formula & space group & system & theory & remark & formation energy [eV] \\
\hline
FeIr4Al3 & #123 & neutral Fe monovacancy (V_{Fe}), 32-atom cell, μi = μi(pure element) & MACE-MPA-0 (machine-learned potential) & - & 0.7 \\
Si8C7Ge & #25 & neutral Si monovacancy (V_{Si}) (site 3 of 6), 64-atom cell, μi = μi(pure element) & hybrid DFT (HSE06) & doubtful: it includes the strain energy of another functional's geometry & 6.2 \\
Hf2Se3Te & #10 & neutral antisite Te on the Se sublattice (Te_{Se}) (site 3 of 3), 24-atom cell, μi = μi(pure element) & MACE-MPA-0+D3(BJ) (machine-learned potential) & - & 0.9 \\
InGa3As4 & P3m1 & neutral In-on-As antisite (site 2 of 4), 32-atom cell, from the pure elements & r2SCAN+D3(BJ) & doubtful & 2.1 \\
ScZrZn2 & #123 & neutral Sc monovacancy (V_{Sc}), 32-atom cell, μi = μi(pure element) & PET-OMat-S (machine-learned potential) & - & 2.1 \\
Ca4Sb2S & #122 & neutral interstitial H atom (H_{i}), 28-atom cell, μi = μi(pure element) & DFT (r2SCAN) & - & 0.5 \\
ScZrSi & #129 & neutral Zr monovacancy (V_{Zr}), 24-atom cell, μi = μi(pure element) & hybrid DFT (HSE06) & doubtful: it includes the strain energy of another functional's geometry & 1.9 \\
Ba2CdTe3 & #62 & neutral Te monovacancy (V_{Te}) (site 3 of 3), 48-atom cell, μi = μi(pure element) & DFT (r2SCAN) & - & 2.5 \\